Simulation summary

DD-RSH-CAM gives Rh on Al's site in alpha-AlF3 (R-3c) (remark: this charge state isn't settled) a nearest-neighbor Rh-F distance (charge state 0) of 1.92 angstrom, a Rh off-site displacement, q = 0 of 0.00 angstrom, a nearest-neighbor Rh-F distance (charge state -1) of 1.99 angstrom, a Rh off-site displacement, q = -1 of 0.00 angstrom, a nearest-neighbor Rh-F distance (charge state -2) of 2.19 angstrom and a Rh off-site displacement, q = -2 of 0.00 angstrom.